Hf2ZrNbN4 (space group Cmmm) by PET-OMat-S (machine-learned potential) => ΔE_f -1.6 eV atom⁻¹
NbRuMo2 (space group Fm-3m) by PBEsol => ΔE_f 0.1 eV atom⁻¹
La2Pd2ZnSn (space group Pc, no. 7) by r2SCAN => ΔE_f -0.8 eV atom⁻¹
BaCd2Sb2 (space group Cmc2_1, no. 36) by PET-OMat-S (machine-learned potential) => ΔE_f -0.5 eV atom⁻¹
Li2NbTaO6 (space group R-3, no. 148), ordering with R-3 symmetry, 100% of pairs unlike by PBEsol (remark: doubtful: it includes the strain energy of another functional's geometry) => ΔE_f -2.7 eV atom⁻¹
SnPtS2Se2 (space group C2/m, no. 12) by LDA (remark: doubtful: it includes the strain energy of another functional's geometry) => ΔE_f -0.4 eV atom⁻¹
Sc4Ga3AlN8 (space group P3m1, no. 156) by PET-OMat-S (machine-learned potential) => ΔE_f -1.2 eV atom⁻¹
W2MoReS8 (space group P3m1, no. 156) by r²SCAN+rVV10 (remark: doubtful: it includes the strain energy of another functional's geometry) => ΔE_f -0.8 eV atom⁻¹
Pb3SnTi2O9 (space group P4mm, no. 99) by MACE-MPA-0 (machine-learned potential) => ΔE_f -2.2 eV atom⁻¹
SbTaC2 (space group P3m1, no. 156) by SevenNet-0 (machine-learned potential) (remark: doubtful: it includes the strain energy of another functional's geometry) => ΔE_f 0.5 eV atom⁻¹
ZrTiSi2 (space group Pmmn, no. 59) by rSCAN (remark: doubtful: it includes the strain energy of another functional's geometry) => ΔE_f -0.6 eV atom⁻¹
InGaSc2N4 (space group P3m1, no. 156), ordering with P3m1 symmetry, 30% of pairs unlike by RPBE (remark: doubtful: it includes the strain energy of another functional's geometry) => ΔE_f -0.7 eV atom⁻¹